Simulation summary

At the PBE level, Sn3S2Se (C2/m) (C2/m order) shows an average volume per atom of 25.7 A^3/atom.

According to PBE, Ta<sub>3</sub>SnCGe<sub>3</sub> (Cm) has an average volume per atom of 16.4 A^3/atom.